KPrTe2 [R-3m] by r2SCAN+rVV10 -> ⟨q_Bader⟩(K) 0.79 e, ⟨q_Bader⟩(Pr) 1.79 e, ⟨q_Bader⟩(Te) -1.29 e
C₃₂H₂₄N₂O₂ [P-1, triclinic] by r2SCAN+rVV10 -> ⟨q_Bader⟩(C) 0.10 e, ⟨q_Bader⟩(H) 0.07 e, ⟨q_Bader⟩(O) -1.23 e, ⟨q_Bader⟩(N) -1.24 e
Nb₂WFe₅B₂ [P4/mbm, tetragonal] by r2SCAN -> ⟨q_Bader⟩(Nb) 1.26 e, ⟨q_Bader⟩(W) 0.24 e, ⟨q_Bader⟩(Fe) -0.24 e, ⟨q_Bader⟩(B) -0.78 e
MnNi₉Sn₂ [P4/mmm, tetragonal] by r2SCAN -> ⟨q_Bader⟩(Mn) 0.69 e, ⟨q_Bader⟩(Ni) -0.20 e, ⟨q_Bader⟩(Sn) 0.56 e
Zr6VTe2 [P-62m] by r2SCAN -> ⟨q_Bader⟩(Zr) 0.79 e, ⟨q_Bader⟩(V) -1.38 e, ⟨q_Bader⟩(Te) -1.68 e
SbI₂Cl [Imm2, orthorhombic] by r2SCAN+rVV10 -> ⟨q_Bader⟩(Sb) 1.26 e, ⟨q_Bader⟩(I) -0.34 e, ⟨q_Bader⟩(Cl) -0.59 e
CsHg₂MnCl₈ [P-1, triclinic] by r2SCAN+U+rVV10 -> ⟨q_Bader⟩(Cs) 0.89 e, ⟨q_Bader⟩(Hg) 0.90 e, ⟨q_Bader⟩(Mn) 1.60 e, ⟨q_Bader⟩(Cl) -0.53 e
TaMoIr6 [P4/mmm] by r2SCAN -> ⟨q_Bader⟩(Ta) 1.78 e, ⟨q_Bader⟩(Mo) 1.24 e, ⟨q_Bader⟩(Ir) -0.50 e
Mn₂Ni₉Zn [P4/mmm, tetragonal] by r2SCAN -> ⟨q_Bader⟩(Mn) 0.69 e, ⟨q_Bader⟩(Ni) -0.19 e, ⟨q_Bader⟩(Zn) 0.31 e
LaMg₂Ni₂ [C2/m, monoclinic] by r2SCAN -> ⟨q_Bader⟩(La) 1.26 e, ⟨q_Bader⟩(Mg) 1.09 e, ⟨q_Bader⟩(Ni) -1.72 e
CsErSe₂ [R-3m, rhombohedral] by r2SCAN+rVV10 -> ⟨q_Bader⟩(Cs) 0.77 e, ⟨q_Bader⟩(Er) 1.91 e, ⟨q_Bader⟩(Se) -1.34 e
CsTlBr₄ (cesium tetrabromothallate(III)) [P2₁2₁2₁, orthorhombic] by r2SCAN+rVV10 -> ⟨q_Bader⟩(Cs) 0.86 e, ⟨q_Bader⟩(Tl) 1.07 e, ⟨q_Bader⟩(Br) -0.48 e
V₂Ni [Fmmm, orthorhombic] by r2SCAN -> ⟨q_Bader⟩(V) 0.39 e, ⟨q_Bader⟩(Ni) -0.78 e
La3Ir2Cu3 [Cmcm] by r2SCAN -> ⟨q_Bader⟩(La) 1.49 e, ⟨q_Bader⟩(Ir) -1.51 e, ⟨q_Bader⟩(Cu) -0.48 e
CuMgF₅ [P2₁/c, monoclinic] by r2SCAN -> ⟨q_Bader⟩(Cu) 1.80 e, ⟨q_Bader⟩(Mg) 1.81 e, ⟨q_Bader⟩(F) -0.72 e
Sc₃Au₄Al₂ [C2/m, monoclinic] by r2SCAN -> ⟨q_Bader⟩(Sc) 1.64 e, ⟨q_Bader⟩(Au) -2.01 e, ⟨q_Bader⟩(Al) 1.57 e